First-principles data

When YC3 (Cmcm) is calculated with r²SCAN, the calculated density is 4.47 g/cc, the cohesive energy (E_coh) is 6.84 eV per atom and the density of states at the Fermi energy is 0.276 per eV per atom.
We ran r2SCAN+rVV10 on AuCs2F (Pmmm) and found that its calculated density is 6.04 g/cc and its cohesive energy (E_coh) is 3.15 eV per atom.
We ran r2SCAN+rVV10 on BaGe3KTe (Cmcm) and found that its calculated density is 4.57 g/cc, its energy above the convex hull of competing phases is 151 meV atom⁻¹, its cohesive energy (E_coh) is 3.64 eV per atom and its density of states at the Fermi energy is 0.22 per eV per atom.
We ran r²SCAN on GeLiSnSr (Cmcm) and found that its calculated density is 4.91 g/cc, its energy above the convex hull of competing phases is 35 meV atom⁻¹, its cohesive energy (E_coh) is 3.20 eV per atom and its density of states at the Fermi energy is 0.33 per eV per atom.
When lithium uranate (R-3m) is calculated with r2SCAN+U, the calculated density is 6.60 g/cc and the energy above the convex hull of competing phases is 165 meV atom⁻¹.
When AlMgY (F-43m) is calculated with GGA-PBEsol, the calculated density is 2.97 g/cc and the density of states at the Fermi energy is 0.11 per eV per atom.
We ran r²SCAN on AuNaSe (Cmcm) and found that its calculated density is 6.57 g/cc, its energy above the convex hull of competing phases is 16 meV atom⁻¹ and its cohesive energy (E_coh) is 3.06 eV per atom.
When AcO6Sn2Sr (Imm2) is calculated with GGA-PBE, the calculated density is 7.20 g/cc, the energy above the convex hull of competing phases is 94 meV atom⁻¹, the cohesive energy (E_coh) is 5.28 eV per atom and the density of states at the Fermi energy is 0.10 per eV per atom.
When ordered CsBr2.25Cl0.75 (R3m) is calculated with r2SCAN+rVV10, the calculated density is 4.08 g/cc, the energy above the convex hull of competing phases is 12 meV atom⁻¹ and the cohesive energy (E_coh) is 2.46 eV per atom.
When AgBi3Cl2O4 (Amm2) is calculated with r²SCAN, the calculated density is 7.84 g/cc, the energy above the convex hull of competing phases is 7 meV atom⁻¹ and the cohesive energy (E_coh) is 3.58 eV per atom.
We ran r2SCAN+D3 on K3NbS4 (I-43m) and found that its calculated density is 2.50 g/cc and its energy above the convex hull of competing phases is 32 meV atom⁻¹.
When potassium hexafluoropalladate(IV) (P-3m1) is calculated with r2SCAN+rVV10, the calculated density is 3.94 g/cc and the cohesive energy (E_coh) is 3.66 eV per atom.
When terbium manganite (Cmcm) is calculated with r²SCAN, the calculated density is 7.90 g/cc, the energy above the convex hull of competing phases is 100 meV atom⁻¹ and the density of states at the Fermi energy is 0.03 per eV per atom.
We ran r²SCAN on Co4HfPa3Sn4 (P-43m) and found that its calculated density is 10.64 g/cc, its energy above the convex hull of competing phases is 21 meV atom⁻¹, its cohesive energy (E_coh) is 5.16 eV per atom and its density of states at the Fermi energy is 0.59 per eV per atom.
When Cl2HgLi2O (Cmc21) is calculated with r2SCAN+rVV10, the calculated density is 4.46 g/cc, the energy above the convex hull of competing phases is -10 meV atom⁻¹ and the cohesive energy (E_coh) is 3.15 eV per atom.
When F13RbSb4 (I-4) is calculated with r²SCAN, the calculated density is 4.51 g/cc, the energy above the convex hull of competing phases is 71 meV atom⁻¹ and the cohesive energy (E_coh) is 3.76 eV per atom.
We ran r²SCAN on Rb3PdH5 (P4/mbm) and found that its calculated density is 3.40 g/cc, its energy above the convex hull of competing phases is -1 meV atom⁻¹ and its cohesive energy (E_coh) is 2.33 eV per atom.
We ran r²SCAN on LiSeTl (Pnma) and found that its calculated density is 6.80 g/cc, its energy above the convex hull of competing phases is 48 meV atom⁻¹ and its cohesive energy (E_coh) is 2.95 eV per atom.
We ran r2SCAN+rVV10 on calcium orthostannate (Pbam) and found that its calculated density is 4.84 g/cc, its energy above the convex hull of competing phases is -23 meV atom⁻¹ and its cohesive energy (E_coh) is 5.56 eV per atom.
We ran GGA-PBEsol on As2CaRu2 (I4/mmm) and found that its calculated density is 7.36 g/cc and its density of states at the Fermi energy is 0.30 per eV per atom.
We ran r2SCAN+rVV10 on K2CuBi (Amm2) and found that its calculated density is 4.39 g/cc and its cohesive energy (E_coh) is 2.42 eV per atom.
We ran r²SCAN on NbO(PO4) (P4/n) and found that its calculated density is 4.00 g/cc and its cohesive energy (E_coh) is 6.12 eV per atom.
When thallium bismuth sulfide (P63/mmc) is calculated with r²SCAN, the calculated density is 7.27 g/cc, the energy above the convex hull of competing phases is -22 meV atom⁻¹ and the cohesive energy (E_coh) is 3.06 eV per atom.
We ran DFT-LDA on C4RuSc3 (Immm) and found that its calculated density is 5.38 g/cc and its density of states at the Fermi energy is 0.35 per eV per atom.